Relaxed structures from a DFT study of interstitial N at the perfect basal screw dislocation in GaN (P63mc)

They can include metastable forms and reference structures, such as a clean host or a free molecule. Learned potentials proposed many of the starting structures, and made any amorphous part.

The defect in the dipole's cell (Ga288N289, charge +1), relaxed in r2SCAN:
577
Lattice="16.6421 -15.5336 1.5917 16.5744 15.5336 -1.592 0 0 12.7345" pbc="T T T"
N 23.263 7.467 -0.654
Ga 10.365 8.082 -0.637
Ga 23.248 5.533 -0.528
N 12.206 7.452 -0.48
Ga 21.421 8.104 -0.498
N 21.433 10.051 -0.487
Ga 12.21 10.668 -0.502
N 21.417 4.882 -0.372
Ga 12.22 5.5 -0.418
N 17.738 7.459 -0.399
Ga 15.897 8.092 -0.399
N 15.9 10.042 -0.409
Ga 17.739 10.681 -0.398
N 15.904 4.865 -0.308
Ga 17.737 5.509 -0.311
N 17.735 12.631 -0.328
Ga 15.898 13.264 -0.312
N 12.204 2.263 -0.18
Ga 21.328 2.937 -0.169
N 17.72 2.275 -0.119
Ga 15.887 2.915 -0.137
N 15.924 -0.317 0.143
Ga 17.75 0.327 0.121
N 21.43 -0.324 0.217
Ga 12.237 0.319 0.185
N 3.863 2.273 0.201
Ga 29.772 2.922 0.192
N 17.764 -2.904 0.325
Ga 15.925 -2.266 0.303
Ga 23.232 0.336 0.309
N 12.243 -2.917 0.395
Ga 21.449 -2.277 0.418
N 10.427 -0.323 0.382
Ga 10.411 -2.265 0.539
N 25.983 2.265 0.451
Ga 23.304 -4.851 0.644
N 23.293 -2.89 0.613
Ga 7.612 2.902 0.556
N 7.614 4.851 0.604
N 10.401 -5.5 0.664
Ga 26.034 5.551 0.706
N 27.011 -5.497 0.92
Ga 6.698 -4.842 0.949
N 9.43 7.442 0.94
Ga 24.192 8.114 0.917
N 6.69 -2.89 0.97
Ga 27.018 -2.27 1.024
N 24.215 4.873 1.035
Ga 9.444 5.488 0.96
N 27.029 -0.32 1.146
Ga 24.199 2.924 1.149
N 20.498 7.468 1.111
Ga 13.135 8.085 1.118
N 13.139 10.035 1.094
Ga 20.503 10.685 1.121
N 28.85 -2.914 1.179
Ga 4.854 -2.269 1.176
N 9.393 2.249 1.244
N 13.147 4.86 1.198
Ga 20.488 5.524 1.221
N 14.976 7.454 1.193
Ga 18.657 8.099 1.187
N 18.664 10.047 1.187
Ga 14.977 10.673 1.184
Ga 6.646 0.35 1.316
N 18.658 4.872 1.291
Ga 14.981 5.503 1.27
N 14.976 12.624 1.264
Ga 18.661 13.267 1.272
N 4.839 -0.319 1.386
N 32.535 -0.318 1.431
Ga 28.844 0.321 1.377
N 20.438 2.272 1.443
Ga 13.133 2.913 1.402
Ga 1.151 0.326 1.468
N 14.966 2.271 1.47
Ga 18.619 2.923 1.463
N 15.008 -13.266 1.711
Ga 18.686 -12.613 1.742
N 18.673 -0.319 1.74
Ga 14.995 0.323 1.717
N 13.172 -0.321 1.793
Ga 20.492 0.331 1.763
N 28.813 2.271 1.761
Ga 4.799 2.925 1.832
N 18.7 -10.663 1.906
Ga 15.029 -10.023 1.922
N 15.005 -2.906 1.91
Ga 18.683 -2.27 1.91
N 13.191 -10.667 1.994
Ga 20.537 -10.023 1.993
N 15.01 -8.076 1.995
Ga 18.695 -7.439 2.005
N 18.694 -5.489 1.998
Ga 15.009 -4.852 1.997
N 20.523 -2.906 2.009
Ga 13.167 -2.269 1.959
N 24.281 -0.307 2.009
Ga 9.444 0.321 1.964
N 6.593 2.242 2.02
Ga 26.997 2.928 2.011
N 20.533 -8.074 2.089
Ga 13.175 -7.428 2.072
N 13.171 -5.487 2.084
Ga 20.533 -4.859 2.067
N 9.462 -2.902 2.172
Ga 24.241 -2.262 2.214
N 27.001 4.868 2.223
Ga 6.664 5.484 2.185
N 9.455 -8.052 2.266
Ga 24.235 -7.453 2.291
N 24.24 -5.495 2.255
Ga 9.472 -4.849 2.27
N 7.63 -5.475 2.525
Ga 26.077 -4.862 2.497
N 23.264 7.454 2.527
Ga 10.366 8.076 2.544
N 26.067 -2.905 2.572
Ga 7.639 -2.253 2.552
N 10.389 4.851 2.593
Ga 23.261 5.505 2.636
N 12.207 7.449 2.702
Ga 21.426 8.101 2.689
N 21.434 10.051 2.698
Ga 12.212 10.662 2.68
N 3.923 -2.899 2.768
Ga 29.782 -2.276 2.796
N 7.685 -0.31 2.76
Ga 26.049 0.319 2.751
N 23.192 2.247 2.821
Ga 10.377 2.908 2.833
N 21.426 4.877 2.806
Ga 12.22 5.498 2.765
N 17.738 7.459 2.786
Ga 15.897 8.09 2.786
N 15.902 10.04 2.774
Ga 17.741 10.68 2.787
N 29.787 -0.323 2.946
N 15.903 4.865 2.877
Ga 17.736 5.51 2.877
N 17.739 12.629 2.856
Ga 15.903 13.261 2.871
N 2.08 -0.316 3.034
Ga 3.905 0.339 3.025
Ga 31.616 0.319 3.042
N 12.203 2.264 3.004
Ga 21.389 2.927 2.981
N 17.712 2.273 3.073
Ga 15.882 2.916 3.051
N 17.764 -13.261 3.311
Ga 15.941 -12.617 3.318
N 15.92 -0.318 3.328
Ga 17.745 0.326 3.307
N 21.441 -0.323 3.395
Ga 12.237 0.319 3.37
N 3.868 2.273 3.384
Ga 29.77 2.917 3.355
N 15.945 -10.669 3.496
Ga 17.782 -10.024 3.505
N 17.762 -2.905 3.509
Ga 15.923 -2.267 3.487
Ga 23.247 0.342 3.467
N 25.987 2.242 3.541
N 21.465 -10.659 3.585
Ga 12.261 -10.018 3.613
N 17.772 -8.076 3.59
Ga 15.935 -7.438 3.586
N 15.931 -5.49 3.59
Ga 17.769 -4.854 3.582
N 12.244 -2.911 3.58
Ga 21.453 -2.277 3.598
N 10.427 -0.321 3.566
N 12.24 -8.073 3.666
Ga 21.464 -7.448 3.695
N 21.466 -5.494 3.674
Ga 12.245 -4.854 3.682
Ga 10.41 -2.264 3.724
Ga 7.61 2.902 3.741
Ga 10.403 -7.427 3.838
Ga 23.303 -4.858 3.824
N 23.293 -2.9 3.791
N 7.613 4.853 3.789
N 23.301 -8.095 3.861
N 10.405 -5.484 3.853
Ga 26.05 5.509 3.851
N 27.014 -5.504 4.099
Ga 6.697 -4.836 4.138
Ga 9.444 5.487 4.144
N 9.431 7.441 4.125
Ga 24.199 8.097 4.094
N 6.689 -2.886 4.157
Ga 27.023 -2.281 4.197
N 24.225 4.854 4.21
N 27.045 -0.332 4.318
Ga 24.216 2.904 4.282
N 20.501 7.461 4.294
Ga 13.136 8.081 4.301
N 13.141 10.03 4.277
Ga 20.504 10.683 4.307
N 28.855 -2.922 4.361
Ga 4.853 -2.267 4.362
N 9.392 2.25 4.428
N 13.146 4.86 4.383
Ga 20.498 5.514 4.399
N 14.976 7.452 4.378
Ga 18.66 8.096 4.372
N 18.664 10.045 4.372
Ga 14.98 10.67 4.367
N 14.983 12.62 4.447
Ga 6.644 0.351 4.501
N 18.665 4.87 4.473
Ga 14.98 5.502 4.455
Ga 18.659 13.267 4.458
N 4.836 -0.317 4.572
N 32.545 -0.322 4.614
Ga 28.86 0.309 4.552
N 20.468 2.271 4.606
Ga 13.131 2.913 4.588
Ga 18.641 2.92 4.638
Ga 1.158 0.326 4.651
N 14.964 2.271 4.657
N 15.017 -13.266 4.89
Ga 18.692 -12.613 4.923
N 18.678 -0.319 4.921
Ga 14.994 0.323 4.903
Ga 20.5 0.331 4.938
N 28.833 2.258 4.927
N 13.171 -0.321 4.978
Ga 4.797 2.924 5.018
N 18.702 -10.663 5.09
Ga 15.026 -10.025 5.102
N 15.005 -2.908 5.095
Ga 13.167 -2.268 5.145
Ga 18.684 -2.27 5.092
Ga 9.444 0.322 5.149
Ga 27.016 2.921 5.07
N 13.191 -10.672 5.171
Ga 20.538 -10.024 5.176
N 15.01 -8.078 5.177
Ga 18.695 -7.44 5.189
N 18.693 -5.491 5.181
Ga 15.008 -4.855 5.181
Ga 20.532 -4.863 5.249
N 20.522 -2.909 5.187
N 24.288 -0.322 5.181
N 6.591 2.243 5.205
N 20.533 -8.076 5.272
Ga 13.173 -7.439 5.251
N 13.171 -5.494 5.267
N 9.462 -8.08 5.44
N 24.238 -5.508 5.434
N 9.461 -2.901 5.358
Ga 24.241 -2.276 5.389
N 27.011 4.853 5.386
Ga 6.664 5.485 5.371
Ga 24.234 -7.462 5.473
Ga 9.47 -4.847 5.457
N 7.632 -5.486 5.707
Ga 26.075 -4.879 5.673
N 26.064 -2.927 5.74
Ga 7.639 -2.251 5.738
N 23.27 7.442 5.707
Ga 10.365 8.078 5.73
N 10.388 4.852 5.778
Ga 23.272 5.491 5.808
N 7.684 -0.308 5.945
Ga 26.059 0.31 5.891
N 12.206 7.451 5.888
Ga 21.431 8.094 5.87
N 21.436 10.045 5.882
Ga 12.218 10.652 5.864
N 3.922 -2.9 5.954
Ga 29.791 -2.286 5.975
N 23.204 2.232 5.999
Ga 10.377 2.908 6.018
N 21.435 4.87 5.988
Ga 12.219 5.499 5.95
N 17.739 7.456 5.97
Ga 15.898 8.089 5.97
N 15.901 10.039 5.961
Ga 17.74 10.679 5.972
N 17.735 12.63 6.042
N 29.802 -0.335 6.124
N 15.905 4.864 6.061
Ga 17.739 5.507 6.058
Ga 15.898 13.262 6.059
N 2.077 -0.317 6.223
Ga 3.903 0.339 6.212
Ga 31.628 0.314 6.221
N 12.202 2.264 6.189
N 17.723 2.272 6.249
Ga 15.889 2.914 6.232
Ga 21.402 2.92 6.155
N 17.777 -13.263 6.491
Ga 15.957 -12.616 6.49
N 15.924 -0.318 6.511
Ga 17.751 0.325 6.489
Ga 29.819 2.914 6.499
N 21.438 -0.332 6.572
Ga 12.237 0.32 6.554
Ga 23.243 0.323 6.629
N 26.015 2.243 6.627
N 3.863 2.274 6.571
N 15.946 -10.669 6.677
Ga 17.782 -10.024 6.688
N 17.765 -2.905 6.693
Ga 15.925 -2.268 6.671
N 21.464 -10.659 6.771
Ga 12.266 -10.024 6.788
N 12.242 -8.08 6.849
N 17.772 -8.076 6.775
Ga 15.934 -7.44 6.768
N 15.932 -5.492 6.774
Ga 17.77 -4.855 6.766
N 12.243 -2.917 6.763
Ga 21.449 -2.286 6.776
N 10.427 -0.322 6.751
Ga 21.461 -7.452 6.879
N 21.46 -5.5 6.857
Ga 12.243 -4.861 6.864
Ga 10.411 -2.265 6.908
Ga 7.61 2.902 6.925
N 23.301 -8.093 7.048
Ga 10.402 -7.445 7.016
N 10.403 -5.498 7.035
Ga 23.299 -4.877 7
N 23.283 -2.925 6.958
N 7.613 4.853 6.974
Ga 26.054 5.49 7.024
N 27.012 -5.498 7.287
Ga 6.7 -4.844 7.32
N 6.69 -2.892 7.34
Ga 27.034 -2.333 7.348
Ga 9.443 5.489 7.328
N 9.43 7.444 7.31
Ga 24.202 8.087 7.275
N 27.068 -0.386 7.439
Ga 24.236 2.897 7.446
N 24.231 4.843 7.394
N 28.866 -2.934 7.543
Ga 4.854 -2.269 7.546
N 20.502 7.458 7.476
Ga 13.135 8.082 7.488
N 13.138 10.032 7.468
Ga 20.505 10.68 7.488
N 9.391 2.249 7.612
N 13.147 4.861 7.567
Ga 14.982 5.502 7.638
Ga 20.499 5.511 7.577
N 14.976 7.452 7.562
Ga 18.661 8.095 7.554
N 18.665 10.044 7.556
Ga 14.977 10.672 7.553
N 14.972 12.623 7.634
Ga 18.66 13.266 7.642
Ga 28.877 0.285 7.723
Ga 6.645 0.351 7.685
N 18.666 4.868 7.656
N 4.837 -0.319 7.756
N 32.533 -0.32 7.81
Ga 1.15 0.325 7.841
N 14.967 2.271 7.837
N 20.471 2.263 7.779
Ga 13.133 2.913 7.77
Ga 18.642 2.918 7.818
Ga 27.178 2.913 8.039
N 15.049 -13.272 8.062
Ga 18.685 -12.615 8.113
N 18.683 -0.32 8.105
Ga 14.996 0.322 8.085
Ga 20.507 0.324 8.121
N 28.93 2.233 8.071
N 13.173 -0.322 8.161
Ga 4.797 2.924 8.203
N 18.699 -10.664 8.275
Ga 15.029 -10.026 8.284
N 15.005 -2.909 8.278
Ga 13.167 -2.27 8.328
Ga 18.686 -2.271 8.277
N 24.226 -0.386 8.349
Ga 9.443 0.322 8.332
N 13.193 -10.677 8.351
Ga 20.536 -10.025 8.362
N 15.011 -8.079 8.361
Ga 13.171 -7.444 8.433
Ga 18.695 -7.44 8.374
N 18.695 -5.49 8.366
Ga 15.008 -4.857 8.364
Ga 20.534 -4.861 8.435
N 20.527 -2.907 8.375
N 6.591 2.242 8.389
N 20.532 -8.077 8.458
N 13.17 -5.499 8.45
N 9.461 -2.907 8.542
N 9.467 -8.1 8.623
N 24.238 -5.493 8.625
Ga 9.471 -4.854 8.639
Ga 24.203 -2.328 8.565
N 27.01 4.788 8.564
Ga 6.664 5.487 8.555
Ga 24.234 -7.454 8.66
N 7.635 -5.495 8.889
Ga 26.078 -4.865 8.866
N 26.066 -2.895 8.931
Ga 7.639 -2.254 8.921
N 23.268 7.44 8.887
Ga 10.364 8.081 8.915
Ga 26.022 0.021 8.974
N 10.389 4.852 8.961
Ga 23.264 5.492 8.988
N 3.922 -2.902 9.136
N 7.685 -0.311 9.127
Ga 12.219 5.5 9.134
N 12.205 7.452 9.072
Ga 21.43 8.094 9.052
N 15.9 10.041 9.144
N 21.436 10.044 9.065
Ga 12.209 10.663 9.05
Ga 29.778 -2.281 9.168
N 23.222 2.239 9.208
Ga 10.377 2.908 9.201
N 15.905 4.864 9.244
N 21.429 4.865 9.169
Ga 17.739 5.507 9.239
N 17.738 7.457 9.152
Ga 15.898 8.091 9.153
Ga 17.739 10.679 9.154
N 17.733 12.63 9.224
Ga 15.897 13.264 9.241
N 29.769 -0.325 9.329
Ga 21.389 2.914 9.327
N 2.077 -0.317 9.407
Ga 3.903 0.338 9.395
Ga 31.603 0.319 9.416
N 26.14 1.947 9.383
N 12.203 2.264 9.371
N 17.723 2.272 9.43
Ga 15.889 2.914 9.414
N 17.761 -13.262 9.684
Ga 15.935 -12.621 9.69
N 15.925 -0.318 9.694
Ga 12.237 0.319 9.737
Ga 17.752 0.325 9.671
Ga 29.747 2.923 9.738
N 21.446 -0.321 9.763
Ga 23.262 0.331 9.829
N 3.862 2.273 9.754
N 15.941 -10.672 9.864
Ga 17.779 -10.027 9.873
Ga 17.77 -4.854 9.949
N 12.242 -2.917 9.946
N 17.765 -2.904 9.876
Ga 15.926 -2.267 9.853
N 10.427 -0.323 9.933
N 21.464 -10.658 9.955
Ga 12.267 -10.03 9.975
N 12.239 -8.088 10.034
N 17.771 -8.077 9.958
Ga 15.935 -7.439 9.952
N 15.932 -5.492 9.957
N 21.464 -5.494 10.043
Ga 12.241 -4.861 10.045
Ga 21.45 -2.275 9.969
Ga 21.463 -7.448 10.064
Ga 10.411 -2.265 10.09
Ga 7.611 2.903 10.108
N 23.301 -8.091 10.232
Ga 10.398 -7.453 10.2
N 10.403 -5.505 10.218
Ga 23.301 -4.864 10.201
N 23.289 -2.905 10.173
N 7.614 4.853 10.157
Ga 26.043 5.454 10.221
N 25.791 2.501 10.446
N 27.008 -5.495 10.473
Ga 6.701 -4.848 10.502
N 6.691 -2.895 10.522
Ga 9.444 5.489 10.511
N 9.43 7.444 10.493
Ga 24.202 8.084 10.456
Ga 27.018 -2.286 10.584
N 24.184 4.866 10.601
N 13.137 10.037 10.647
N 28.846 -2.916 10.733
Ga 4.855 -2.27 10.728
N 26.991 -0.312 10.681
N 13.147 4.86 10.749
N 14.975 7.454 10.744
N 20.501 7.46 10.658
Ga 13.135 8.086 10.67
Ga 18.659 8.095 10.736
N 18.664 10.045 10.738
Ga 14.975 10.676 10.735
Ga 20.503 10.683 10.67
N 9.392 2.249 10.795
Ga 23.922 2.954 10.832
N 18.663 4.87 10.839
Ga 14.981 5.503 10.82
Ga 20.496 5.513 10.761
N 14.97 12.628 10.816
Ga 18.659 13.268 10.823
N 4.838 -0.32 10.938
Ga 28.815 0.327 10.922
Ga 6.645 0.351 10.867
N 32.533 -0.318 10.988
Ga 1.149 0.327 11.021
N 14.967 2.271 11.02
N 20.469 2.276 10.973
Ga 13.134 2.913 10.953
Ga 18.637 2.92 11.001
N 14.997 -13.264 11.27
Ga 18.685 -12.613 11.296
N 13.172 -0.322 11.343
N 18.682 -0.316 11.289
Ga 14.996 0.322 11.268
Ga 20.505 0.334 11.307
N 28.772 2.287 11.321
Ga 4.797 2.925 11.385
N 13.182 -10.669 11.547
N 18.699 -10.663 11.459
Ga 15.025 -10.027 11.469
Ga 20.536 -10.023 11.545
N 15.009 -8.079 11.544
N 18.694 -5.49 11.549
Ga 15.009 -4.853 11.547
N 15.006 -2.906 11.461
Ga 13.167 -2.27 11.511
Ga 18.685 -2.268 11.461
Ga 9.444 0.322 11.515
N 20.533 -8.074 11.642
Ga 13.175 -7.433 11.612
Ga 18.694 -7.44 11.557
N 13.171 -5.492 11.63
Ga 20.533 -4.859 11.619
N 20.524 -2.905 11.559
N 24.268 -0.288 11.571
N 6.591 2.242 11.571
N 9.462 -2.906 11.723
Ga 6.664 5.487 11.738
N 9.462 -8.12 11.8
Ga 24.234 -7.454 11.845
N 24.239 -5.496 11.811
Ga 9.471 -4.853 11.82
Ga 24.236 -2.254 11.767
Ga 27.071 3.079 11.793
N 27.016 4.969 11.82
N 7.635 -5.497 12.072
Ga 26.074 -4.861 12.052
N 26.061 -2.901 12.129
Ga 7.64 -2.253 12.103
N 10.389 4.851 12.144
N 3.922 -2.9 12.318
Ga 29.777 -2.267 12.35
N 7.686 -0.31 12.31
Ga 26.029 0.335 12.319
Ga 10.378 2.908 12.384
N 29.766 -0.31 12.494
N 23.121 2.256 12.462
N 2.077 -0.316 12.587
Ga 3.903 0.338 12.577
Ga 31.604 0.318 12.592
N 17.759 -13.261 12.864
Ga 15.935 -12.617 12.87
N 15.941 -10.668 13.048
N 21.464 -10.658 13.137
Ga 17.779 -10.024 13.056
N 17.77 -8.076 13.142
Ga 15.933 -7.438 13.136
N 15.931 -5.49 13.14
Ga 17.769 -4.854 13.132
Ga 12.287 -9.982 13.169
N 12.25 -8.052 13.217
Ga 21.464 -7.445 13.247
N 21.467 -5.49 13.226
Ga 12.242 -4.862 13.23
N 23.301 -8.092 13.415
Ga 10.396 -7.45 13.378
